Computed values

[r2SCAN] C15 Ir2Sc in #227, (110) slab, terminated by half a layer of Ir, with ScIr beneath: WF = 4.4 eV
[r2SCAN] BaLaPd4Sn2 in P-6m2, (10-10) surface, ending in BaPd2 over LaPd2: WF = 2.9 eV